DFT results

## Sn at the Ru/TiN coincidence phase boundary, (0001) plane of Ru against the N-terminated (111) plane of TiN, substitutional solute on the Ru sublattice at 0.8 Å from the interfacial plane, 1.01 nm² per solute, 16:13 supercell matching, rotation 13.9°, in-plane strain in TiN of 0.3% and 0.3%
r²SCAN results
remark: not checked against measurements; an idealized interface, with no sites tried inside the TiN
segregation energy from a substitutional site in bulk Ru (negative if bound): -0.19 eV

## Ge at the Σ7 (0001) twist grain boundary in hcp Ru, substituting for Ru 1.1 Å from the boundary plane, one solute atom per 1.33 nm²
r²SCAN results
remark: this method missed its lab check
segregation energy from a substitutional site in bulk Ru (negative if bound): -0.45 eV

## P dopant at the coincidence-site-lattice interface between Ru(0001) and two stacked graphene sheets, 0.82 nm² per solute atom, 13:16 coincidence of surface unit cells, 13.9° in-plane rotation, strain in graphene of -1% and -1%
RPBE+D4 results
remark: not checked against measurements; an idealized interface, with no sites tried inside the graphene; its dispersion energy is unsure; its electronic state is unsure
segregation energy from a substitutional site in bulk Ru (negative if bound) (most stable site): -1.71 eV

## Ge at the coincidence interface of Ru(0001) with O-terminated α-quartz SiO2(0001), substituting on the most compressed Ru site, one solute atom per 0.82 nm², matched at 13:4 surface cells, rotated by 13.9°, SiO2 strained by -0.9% and -0.9%
r²SCAN results
remark: not checked against measurements; an idealized interface, with no sites tried inside the SiO2
segregation energy from a substitutional site in bulk Ru (negative if bound): -0.92 eV

## Zn at the coincidence interface of Ru(0001) with Ta-terminated WC-type TaN(0001), substituting on the most open Ru site, one solute atom per 1.01 nm², matched at 16:13 surface cells, rotated by 13.9°, TaN strained by 2.2% and 2.2%
r²SCAN results
remark: not checked against measurements; an idealized interface, with no sites tried inside the TaN
segregation energy from a substitutional site in bulk Ru (negative if bound): -0.42 eV